We ran HSE on Co_Si in 3C-SiC (3C polytype, charge -2, spin 3/2, about Td symmetry, nucleus: C with 4 Si at 1.87 to 1.90 Å, 4.77 Å from the atom with the most spin, mean of 12 alike) and found that its smallest-magnitude principal value of the ¹³C hyperfine tensor is 2.50 MHz, its intermediate-magnitude principal value of the ¹³C hyperfine tensor is 2.54 MHz, its largest-magnitude principal component of the carbon-13 HFC tensor is 3.63 MHz and its core-polarization contribution to the ¹³C isotropic hyperfine coupling constant is -0.19 MHz.
We ran RPBE on rescaled r2SCAN geometries on the silicon–oxygen pair, where silicon replaces aluminum and oxygen is displaced from the center of a vacant nickel site, in cubic NiAl (Pm-3m, no. 221) (CsCl type structure, 108-site supercell) (remark: not checked against measurements; may include binding to the vacancy beside O) and found that its E_bind for the most energetically favourable geometry found (positive if bound) is 0.057 eV.
When the reaction CH3* + H* → CH4(g) (recombinative desorption) at two top atoms that face each other across a trough (Si-CH3 and Si-H) on Si(110) with H termination away from the reaction site (1.25 nm² cell) is calculated with r2SCAN+rVV10 (remark: this method missed its lab check on barriers), the activation barrier relative to the start of the reaction pathway is 2.96 eV and the reverse activation energy from the adsorbed products is 1.06 eV.
We ran harmonic transition-state theory on RPBE//rev-vdW-DF2 on the decomposition of adsorbed Rh(acac)3 to adsorbed Rh(acac)2 and adsorbed acetylacetonate on the rhodium (211) surface precovered with 11.2 boron atoms per square nanometer (1.78 nm² cell, acac: acetylacetonate) (remark: DFT didn't follow the whole path; may be too fast, as any rise to the separated fragments isn't counted) and found that its log10 of the reactive sticking coefficient at 300 °C is -30.7.
When the reaction Ru(Me-amd)(CO)* → Ru(CO)* + Me-amd* on Ru(10-15) precovered with 11.8 O per nm² (1.35 nm² cell, Me-amd: N,N'-dimethylacetamidinate) is calculated with rev-vdW-DF2 (remark: this method missed its lab check on clean surfaces' barriers; the saddle has no imaginary mode on a rigid slab; the search may have missed a lower arrangement of the layer; DFT didn't follow the whole path), the activation energy from the adsorbed reactant is 1.36 eV.
When the gas-phase dissociative electron attachment e⁻ + Pt(MeCp) → Pt⁻ + MeCp is calculated with CCSD(T)//ωB97X-D3(BJ) (remark: not checked against measurements), the reaction threshold energy from thermochemistry at 0 K is 0.58 eV.
When the recoil ejection of O from the surface of fluorinated bixbyite Y2O3(111), with 9.3 F per nm² (kick along the outward normal to the O atom, which has 3 O-Y bonds to the surface and lies 0.35 Å below the highest atom, 1.94 nm² cell at 0 K, one trajectory after a recoil of 10.97 eV) is calculated with r2SCAN molecular dynamics, the spin moment inside the atomic spheres of the oxygen at 4.75 fs is 0.00 μ_B, the spin moment inside the atomic spheres of the oxygen at 9.96 fs is 0.00 μ_B, the spin moment inside the atomic spheres of the oxygen at 15.02 fs is 0.00 μ_B, the spin moment inside the atomic spheres of the oxygen at 22.42 fs is 0.69 μ_B, the spin moment inside the atomic spheres of the oxygen at 31.33 fs is 0.97 μ_B and the spin moment inside the atomic spheres of the oxygen at 39.61 fs is 1.02 μ_B.
When an O atom (bonded to 2 In, 1 Ga and 1 Zn; 3.25 Å from the defect) at interstitial H (charge -1; as a hydroxyl; nearest metals Zn at 2.4 Å, Zn at 2.5 Å, In at 2.7 Å, In at 2.9 Å and In at 3.0 Å) in amorphous In-Ga-Zn oxide (In:Ga:Zn = 2:1:2) is calculated with HSE06 on r2SCAN geometries (remark: such values missed their lab check; a learned potential made the glass; it may ionize in a larger cell; metals trap two of the electrons, and in HSE06 such forms are almost never as stable as charge +1; includes a lasting rearrangement of the glass; the sign means little, as η is near 1), the nuclear quadrupole coupling constant C_Q of ¹⁷O is 1.93 MHz.
We ran DD-r2SCAN on Ta_Ge in rutile GeO₂ (P4₂/mnm, no. 136) (net spin 0 μB at charge +1 and 1 μB at charge 0) (remark: such values missed their lab check) and found that its PL band width W(0 K) for hole capture by the 0 state is 0.58 eV.
When an O atom (bonded to 3 In and 1 Ga; 3.96 Å from the defect) at an O vacancy holding one H (charge -1; as H on metal; the missing O was bonded to 3 In; nearest metals In at 1.9 Å, In at 2.0 Å, In at 2.4 Å, In at 3.0 Å and Ga at 3.5 Å) in amorphous InGaZnO_x (In/Ga/Zn molar ratio 3/2/1) is calculated with HSE06 on r2SCAN geometries (remark: such values missed their lab check; a learned potential made the glass; metals trap two of the electrons, and in HSE06 such forms are almost never as stable as charge +1), the nuclear quadrupole coupling constant C_Q of ¹⁷O is 2.87 MHz.
When gaseous ScCp2(SH) (name: bis(cyclopentadienyl)(sulfanyl)scandium) is calculated with binary-encounter-Bethe (BEB) theory on Hartree-Fock orbitals with an ωB97M-V threshold (remark: not checked against measurements), the total electron-impact ionization cross section at the peak is 28.7 Å² and the energy of the electron-impact ionisation cross-section maximum is 70 eV.
We ran r²SCAN on a Si dangling bond (backed by three O) near the interface of nitrided SiO2 on Si0.75Ge0.25(110) strained to Si (6.1 Å into the amorphous SiO2 from interface 1, total charge 0, reaction: Si• + HF → Si-F + H) (remark: one path at one site in one model; not checked against measurements) and found that its ΔE(∞), reactants and products each at infinite separation is -1.04 eV.
When an O atom (bonded to 1 In and 3 Zn; 2.60 Å from the defect) at interstitial H (charge -1; as H on metal; nearest metals Zn at 2.0 Å, In at 2.0 Å, Zn at 2.0 Å, Zn at 2.3 Å and Zn at 3.1 Å) in amorphous InZnO_x (In/Zn = 2/1) is calculated with LAK on r2SCAN geometries (remark: such values missed their lab check; a learned potential made the glass; it may ionize in a larger cell; usually not the lowest form at this charge), the nuclear quadrupole coupling constant C_Q of ¹⁷O is 2.71 MHz.
We ran r²SCAN on a Ga atom (neighbours O at 1.80, 1.83 and 1.85 Å; H at 1.71 Å; nearest metal Ga at 3.04 Å; 1.71 Å from the defect) at an O vacancy holding two H (charge +2; as one H on metal and a hydroxyl; the missing O was bonded to 3 Ga; nearest metals Ga at 1.9 Å, Ga at 1.9 Å, Ga at 3.1 Å, Ga at 3.8 Å and Ga at 3.9 Å) in amorphous InGaO_x (In/Ga = 1/5) (remark: not checked against measurements; a learned potential made the glass; without the cell's charged background, about 0.2 eV higher per unit of positive charge; with the core hole its sign may differ) and found that its initial-state Ga 1s core-level shift (CLS) from the mean Ga binding energy in the defect-free film is 0.61 eV and its defect-induced initial-state shift in the Ga 1s binding energy of the same atom is 0.55 eV.
When hydroxylated α-quartz SiO₂(0001) (9.7 geminal silanols per nm²) with 9.7 OH per nm² exchanged for Cl (1.44 nm² cell) is calculated with HSE06//r2SCAN+rVV10 (remark: a rebuilt layer, which a real surface needn't reach), the valence band edge of the top half of the slab, referenced to the vacuum level is -9.02 eV and the LUMO level of the upper half of the slab relative to vacuum is -1.43 eV.
We ran ωB97M-V/SMD//B3LYP-D4 on the aqueous cleavage of the Si-N bond of Si(NH2)2F-N(SiH3)2 (a cluster model of silicon nitride) by H2PO4⁻ (3 further explicit waters, etchant at 1 mol/L, associative path) (remark: this method missed its lab check; probably overstates the barrier, as another protonated group would leave first; ωB97M-V's Si-N barriers are far below those from measured etch rates) and found that its gas-phase electronic contribution to the activation free energy at 25 °C is 200.0 kJ/mol, its implicit solvation term in ΔG‡ (25 °C) is -149.0 kJ/mol, its zero-point component ΔE_ZPE of the Gibbs activation energy at 25 °C is 0.4 kJ/mol, its thermal enthalpy contribution to ΔG‡ at 25 °C is -1.6 kJ/mol and its activation entropy term −TΔS‡ at 25 °C is 0.8 kJ/mol.